Computed values

| crystal | case | method | remark | result |
|---|---|---|---|---|
| monoclinic P21/c ZrO₂ with uncompensated V_O on 1.56% of the O sites | clamped to the polar phase's (001) plane at -2% biaxial strain, in its own lowest orientation, Zr32O63 cell | r2SCAN+rVV10 | not checked against measurements | mean static relative permittivity at constant strain 18.9; out-of-plane static permittivity at fixed strain, long axis along the film normal and twofold axis in plane 16.0; average ion-clamped dielectric constant ε_∞ 5.12; smallest principal component of the clamped static dielectric tensor 15.7; intermediate principal low-frequency dielectric constant at constant strain, ionic plus electronic 19.9; highest principal component of the static clamped-strain permittivity 21.1 |
| rutile-structured TiO₂ with 2 yttrium substituted for titanium and 1 missing oxygen atom per 8 formula units | lowest arrangement found, (001) film at 0% biaxial strain, space group Imm2, the ideal rutile cell's axes a ≤ b, single domain at 0 K and fixed strain | r2SCAN+rVV10 with PBEsol's Born charges and ε∞ | this method missed its lab check; undoped rutile TiO2 comes out much too soft | directionally averaged static relative permittivity ε_r 34.4; static dielectric constant ε_s normal to the film plane 44.5; static dielectric constant ε_0 in the a direction 29.3; zero-frequency dielectric constant for E ∥ b 29.3; static permittivity parallel to the c axis 44.5 |
| tetragonal P42/nmc phase of Hf₀.₅Zr₀.₅O₂ with Y (6.25% of cation sites) and Ga (6.25% of cation sites), charge-balanced by vacancies on 3.12% of the O sublattice | stress-free, one quasi-random Hf14Zr14Y2Ga2O62 cell | DFT (PBEsol) | the same calculation in r2SCAN+rVV10 missed its lab check; the tetragonal cell is distorted, and is tetragonal only on average; the cell is held, and may deform if free | mean static relative permittivity at constant strain 43.7; smallest principal component of the clamped static dielectric tensor 23.3; intermediate principal low-frequency dielectric constant at constant strain, ionic plus electronic 46.2; highest principal component of the static clamped-strain permittivity 61.5 |
| coherent, periodic multilayer of rock-salt-type MgO and CaO with layers parallel to (001) | 3 and 1 cation planes in turn, stress-free, space group P4/mmm, pseudocubic axes a ≤ b, single domain at 0 K and fixed strain | DFT-LDA | not checked against measurements; r2SCAN+rVV10 misses the rise in permittivity seen in real (Be,Mg)O films | directionally averaged static relative permittivity ε_r 15.3; cross-plane static dielectric constant κ 13.7; static dielectric constant ε_0 in the a direction 16.1; zero-frequency dielectric constant for E ∥ b 16.1; static permittivity parallel to the c axis 13.7 |